Calculated properties

Calculations on a lone Ru adatom on the Pt-alloyed Mo(110) surface, with Pt in 25% of top-layer sites with transition-state theory on RPBE with r2SCAN+rVV10's prefactor (remark: not checked against measurements; the added element's arrangement is assumed) yield a rate per path of hopping in the easiest direction (25 °C) of 1.3e-05 s⁻¹, a rate per path of hopping in the easiest direction (100 °C) of 0.034 s⁻¹, a rate per path of hopping in the easiest direction (250 °C) of 280 s⁻¹ and a rate per path of hopping in the easiest direction (400 °C) of 40000 s⁻¹. With transition-state theory on r2SCAN+rVV10, we obtain for the reaction P-O + H2O → P-OH + H-O of one molecule with one P-O bond in borophosphosilicate glass with three B and two P to 14 Si (modelled as Si28B6P4O75) (at one 1.58 Å bond picked for a low transition state, with the attacked P bonded to 4 O, and the leaving O to 1 P and 1 Si at an angle of 131° to the bond) (remark: not checked against measurements; the glass is a bond-switching model; other bonds change too; may be several orders of magnitude too high; the highest of 3 saddles; the H passes by way of another atom; includes the molecule's move from another atom, where it may react more easily; rough, as the saddle's unstable mode wasn't resolved; a higher saddle may lie on the way; no tunnelling or back reaction) a log10 of the rate constant in s⁻¹ (once the molecule is beside the bond, 25 °C) of -7.9. Calculations on an In atom (with a share of the trapped electrons; neighbours O at 2.02, 2.21 and 2.32 Å; nearest metal Zn at 2.43 Å; 2.98 Å from the defect) at an O vacancy holding one H (charge -1; as H on metal; the missing O was bonded to 3 In and 1 Ga; nearest metals Ga at 1.9 Å, In at 2.6 Å, In at 2.7 Å, In at 3.1 Å and Ga at 3.2 Å) in underdense amorphous InGaZnO<sub>4</sub> of density 5.53 g/cm³ with HSE06 on r2SCAN geometries (remark: such values missed their lab check, which had only other elements; a learned potential made the glass; metals trap two of the electrons, and in HSE06 such forms are almost never as stable as charge +1; includes a lasting rearrangement of the glass) yield a quadrupole coupling C_Q of ¹¹⁵In of -594 MHz and a field-gradient asymmetry η of 0.17. With optB88-vdW//rev-vdW-DF2, we obtain for CH<sub>3</sub>NC(CH<sub>3</sub>)NCH<sub>2</sub> adsorbed at the Ni-terminated (100) face of δ-Ni<sub>2</sub>Si, with axes b < a < c (remark: the same calculation in rev-vdW-DF2 missed its lab check) an adsorption energy (negative if bound) of -2.75 eV and a formation energy (against CH4(g), NH3(g) and H2(g)) of 3.28 eV. Calculations on dissociative electron attachment to gas-phase SbO<sub>2</sub>Cl yielding SbO<sub>2</sub>⁻ + Cl with ωB97M-V//ωB97X-D3(BJ) (remark: not checked against measurements) yield a thermochemical threshold energy at 0 K of -1.04 eV. Calculations on a V<sub>Si</sub> center in disilicon dinitride oxide in Cmc2<sub>1</sub> (net spin 1 μB at charge +1 and 0 μB at charge 0) with DFT-HSE06 (remark: such energies were too low in their lab check) yield a vertical emission energy if radiative (electron capture at charge +1) of 4.18 eV, a vertical photoionization energy (electron release from charge 0) of 6.34 eV, a vertical emission energy if radiative (hole capture at charge 0) of 0.26 eV and a vertical photoionization energy (hole release from charge +1) of 2.41 eV. Calculations on Al<sub>3</sub>Zr<sub>4</sub> in P6/mmm (0.2 at.% excess Zr) with r2SCAN + dilute-defect thermodynamics (remark: this method missed its lab check on diffusion in compounds; uses lower magnetic states in which it wasn't relaxed) yield an effective activation energy at 300 °C of diffusion by the Zr antisite-vacancy pair, formation plus migration (in the basal plane) of 2.43 eV and an effective activation energy at 300 °C of diffusion by the divacancy, formation plus migration (in the basal plane) of 5.62 eV. In experiments on VSi2 (P6222), the work function is 3.2 eV (298 K). With r2SCAN+rVV10//rev-vdW-DF2, we obtain for a (10-11)-oriented surface of vanadium disilicide in P6<sub>2</sub>22 (outer planes as cut: Si/Si2/Si/VSi at depths of 0.0/0.6/1.2/1.7 Å) (remark: not checked against measurements) a work function of 5.12 eV. Calculations on a surface Hf atom (bonded to 7 O; 1.8 Å below the adsorbate-free surface's top heavy atom) beside intact adsorbed TaCl5 on hydroxylated monoclinic HfO<sub>2</sub>(-111) surface (2.3 terminal OH/nm², 2.3 bridging OH/nm²) (coverage 0.76 per nm²) with HSE06 ΔSCF on r2SCAN+rVV10 geometries (remark: its lab check passed, but had no case like this; its calibration, in a metal, may not carry over; a bond of the surface opens; less sure for a transition metal in a compound) yield a core-level Hf 4f7/2 binding energy (from the vacuum level of the adsorbate-free surface, calibrated to one measured line) of 21.50 eV. With DFT-HSE06, we obtain for an O<sub>i</sub> center in beta-silicon nitride in P6<sub>3</sub>/m (charge +1, spin 1/2, about C1 symmetry, nucleus: Si with 4 N at 1.69 to 1.80 Å, 1.8 Å from the atom with the most spin, the lower in isotropic coupling's size of 2 such) a net spin on the atom (in its Voronoi cell) of 0.005 electrons, a net s spin on the atom (in its PAW sphere) of -0.002 electrons, a net p spin on the atom (in its PAW sphere) of -0.005 electrons and a net d spin on the atom (in its PAW sphere) of 0.005 electrons. With r2SCAN+rVV10, we obtain for O-for-S substitution in a freestanding 1T-phase PtS<sub>2</sub> monolayer (remark: such values missed their lab check) a transition level above valence band (0/-1) of 2.34 eV, a transition level below conduction band (0/-1) of -0.27 eV and a transition level relative to the vacuum level (0/-1) of -4.34 eV. With HSE06 (relaxed in HSE06) + transition-state theory with r2SCAN prefactors, we obtain for H_i in a-Ga<sub>2</sub>O<sub>3</sub> (180-atom sample no. 1) (remark: a learned potential made the glass; the activation energy is too high, to judge by measurements) a log10 of the defect's diffusivity in cm²/s (at 100 °C, Fermi level at the conduction band minimum, with trapping at charge -1) of -19.9, a log10 of the defect's diffusivity in cm²/s (at 200 °C, Fermi level at the conduction band minimum, with trapping at charge -1) of -15.7, a log10 of the defect's diffusivity in cm²/s (at 300 °C, Fermi level at the conduction band minimum, with trapping at charge -1) of -13.0 and a log10 of the defect's diffusivity in cm²/s (at 400 °C, Fermi level at the conduction band minimum, with trapping at charge -1) of -11.1. Calculations on Hf<sub>0.5</sub>Zr<sub>0.5</sub>O<sub>2</sub>, o-phase, Pbca, antipolar (clamped to the polar phase's (111) plane at 0% biaxial strain, in its own lowest orientation, one quasi-random Hf16Zr16O64 cell) with r2SCAN+rVV10 yield a mean Bader charge of Hf of 2.73 e, a mean Bader charge of Zr of 2.69 e and a mean Bader charge of O of -1.36 e. Calculations on atomic Cl on Zn-precovered Rh(111) (11.9 Zn/nm²) (1.01 nm² cell) with r2SCAN+rVV10//rev-vdW-DF2 (remark: the same calculation in rev-vdW-DF2 missed its lab check on clean surfaces; the surface itself rearranges; the layer rearranges into a higher form than its reference, and a lower one may exist; the slab's lower magnetic state isn't used) yield an adsorption energy (negative if bound) of -3.67 eV and a change in adsorption energy from the clean surface (positive if weaker) of 0.14 eV. With rev-vdW-DF2//r2SCAN+rVV10, we obtain for the reaction Hf(OtBu)4 → C16H35HfO4* + H* (by C-H scission; Hf(OtBu)4 = tetrakis(tert-butoxo)hafnium) at a full inhibitor layer of trimethoxy(propyl)silane (bound by Si(nPr)(OMe)3 → SiC6H15O3* + ½ H2; 1.9 per nm²) on bare ruthenium(0001) (1.57 nm² cell) (remark: not checked against measurements; an unconfirmed saddle; the inhibitors move aside, over an unknown barrier) a transition-state energy (relative to the separated reactants) of 0.75 eV, an activation barrier (from the adsorbed state) of 1.58 eV and a shift of the transition-state energy by the inhibitor (inhibited less uninhibited surface, each at its best site) of 2.29 eV. Calculations on ScSn2 in I41/amd (r2SCAN structure) with DFT-HSE06 yield a mean Fermi velocity of 7.31 ×10⁵ m/s. Calculations on a Br<sub>N</sub> center in wurtzite gallium(III) nitride in P6<sub>3</sub>mc (charge +2, no free-carrier scattering, averaged over directions) with r2SCAN + T-matrix and Boltzmann transport (remark: this method missed its lab check on dopants that give free carriers; the defect's scattering is probably a little low) yield a threshold defect concentration (lowering the lattice thermal conductivity at 300 K by 10%) of 3.7e+18 cm⁻³ and a threshold defect concentration (lowering the lattice thermal conductivity at 300 K by 50%) of 5.7e+19 cm⁻³. Calculations on gaseous InMeCl (name: chloro(methyl)indium) with ωB97M-V without VV10//ωB97X-D3(BJ) (remark: not checked against measurements) yield a mean static electronic polarizability of 11.0 Å³. With RPBE on r2SCAN geometries, we obtain for Cr on Au's site at the coherent twin boundary on (111) in Au in Fm-3m (remark: not checked against measurements) a segregation energy (on the site nearest the fault plane, negative if bound) of 0.026 eV and a segregation energy (on the lowest site near the fault, negative if bound) of 0.007 eV. Calculations on the gas-phase reaction SiH(NMe2)3 + HF → SiF(NMe2)3 + H2 with ωB97M(2)//PBE0-D3(BJ) (remark: not checked against measurements; the barrier from the reactants' complex may be much higher) yield an activation enthalpy at 298 K (one step, from separated reactants) of 109.0 kJ/mol. Calculations on a freestanding (100)-oriented antipolar Pbca Hf<sub>0.5</sub>Zr<sub>0.5</sub>O<sub>2</sub> thin film with a thickness of 7 cation layers (indexed on a 10.0 × 5.2 × 5.1 Å cell, Hf and Zr in alternate planes, bare) with r2SCAN+rVV10 (remark: not checked against measurements) yield a mean bond length of O bound to 2 cations (at the face with the lower vacuum level) of 1.98 Å, a mean Bader charge of O bound to 2 cations (at the face with the lower vacuum level) of -1.23 e, a mean bond length of O bound to 4 cations (at the face with the lower vacuum level) of 2.22 Å and a mean Bader charge of O bound to 4 cations (at the face with the lower vacuum level) of -1.37 e. With r2SCAN+rVV10, we obtain for AlN (wurtzite), La content 8.33% of cation sites ((0001) film at +2% biaxial strain, one quasi-random Al44La4N48 cell) a mean Bader charge of Al of 2.49 e, a mean Bader charge of La of 1.83 e and a mean Bader charge of N of -2.43 e. With B3LYP-D4/C-PCM, we obtain for the first intermediate in the aqueous cleavage of the Si-H bond of Si(OH)2F-H by OH⁻ (3 further explicit waters, etchant at 1 mol/L, associative path; at this point: adduct) a Si-H distance (bond to the leaving group) of 1.487 Å. With DFT-r2SCAN, we obtain for Al-doped SiGe (F-43m, 2.2×10²⁰ cm⁻³, 0.926% of Si sites substituted) (ordered alloy, periodic array of neutral dopants, at the undoped r2SCAN lattice, no spin-orbit coupling) (remark: not checked against measurements) an energy of the conduction valley at L relative to the band edge (undoped host) of 0.421 eV and a change on doping in the energy of the conduction valley at L relative to the band edge of 0.004 eV. With DFT-PBEsol, we obtain for the band of the symmetric C-H stretch of CH3 bonded to O (3 modes per cell) at the reacting site after the step O-H* + Hf(OMe)4 → O-Hf(OMe)3* + MeOH on α-cristobalite SiO2(101) with 4.9 single silanols per nm² (1.6 nm² cell) (remark: not checked against measurements; the product may have lower forms) an infrared intensity (per cell, field normal to the surface) of 120 km/mol. With ωB97X-D3(BJ), we obtain for gaseous BHFCl⁺ (doublet, cation of: chlorofluoroborane) a zero-point energy of 0.363 eV. Calculations on an ordered alloy with gallium at a site fraction x = 1/2 on the aluminum sublattice of aluminum nitride in P6<sub>3</sub>mc (wurtzite structure, neutral AlGaN2 cell of symmetry P3m1, Ga fills whole (0001) planes, in tension along [0001], other stresses relaxed) with DFT-r2SCAN yield a transverse strain (along [2-1-10], at 1% tensile strain) of -0.2 %, a transverse strain (along [2-1-10], at 2.5% tensile strain) of -0.4 %, a transverse strain (along [2-1-10], at 5% tensile strain) of -0.8 %, a transverse strain (along [2-1-10], at 7.5% tensile strain) of -1.0 %, a transverse strain (along [2-1-10], at 10% tensile strain) of -1.2 % and a transverse strain (along [2-1-10], at 12.5% tensile strain) of -1.3 %. With DFT-r2SCAN, we obtain for N on O's site in amorphous In-Zn oxide (In:Zn = 2:1) (charge +1, as N bonded to an O, with O bonded to In at 2.23 Å, In at 2.33 Å, In at 2.51 Å, and N bonded to In at 2.18 Å, In at 2.19 Å, In at 2.31 Å) (remark: a learned potential made the glass) a O-N bond length of 1.531 Å, a highest harmonic wavenumber of the defect's atoms, with the host held of 742 cm-1, a Bader charge of that O of -0.92 e and a Bader charge of that N of -0.87 e. With rev-vdW-DF2//r2SCAN+rVV10, we obtain for the etch reaction Ir(s) + 2 Hhfac(g) → Ir(hfac)2(g) + H2(g) of bulk Ir in Fm-3m (remark: only r2SCAN+rVV10 has a lab check's verdict) an overall reaction energy per atom removed of 2.52 eV. Calculations on an In atom (with a share of the trapped electrons; neighbours O at 2.06, 2.27, 2.27 and 2.65 Å; nearest metal Ga at 2.91 Å; 3.59 Å from the defect) at interstitial H (charge -1; as a hydroxyl; nearest metals Ga at 2.4 Å, Zn at 2.7 Å, Ga at 2.8 Å, Zn at 2.8 Å and Zn at 3.0 Å) in non-crystalline In–Ga–Zn oxide with [In]:[Ga]:[Zn] = 3:1:1 with DFT-r2SCAN (remark: such values missed their lab check, which had only other elements; a learned potential made the glass; it may ionize in a larger cell; metals trap two of the electrons, and in HSE06 such forms are almost never as stable as charge +1; includes a lasting rearrangement of the glass) yield a quadrupole coupling C_Q of ¹¹⁵In of -393 MHz and a field-gradient asymmetry η of 0.26. Calculations on the polar Pca2₁ phase of ZrO<sub>2</sub> with 3.12 cat.% Sr and compensating vacancies on 1.56% of O sites ((111) film at 0% biaxial strain, one quasi-random Zr31SrO63 cell, uniform polarization reversal with oxygen crossing the cation planes, through Pbcm) with HSE06 on r2SCAN+rVV10 geometries yield a calculated band gap (at the transition state) of 4.88 eV. With ωB97M-V/SMD//B3LYP-D4, we obtain for TS2 (Si(OSiH<sub>3</sub>)<sub>2</sub>F-OSiH<sub>3</sub> + H<sub>3</sub>PO<sub>4</sub>, Si–O cleavage, SiO<sub>2</sub> cluster model, aq.) (3 further explicit waters, etchant at 1 mol/L, associative path; at this point: H transfer) a Si-O Wiberg bond order (bond to the leaving group) of 0.45, an intrinsic atomic orbital charge on the central Si of 1.91 e and an intrinsic atomic orbital charge on the leaving O of -0.91 e.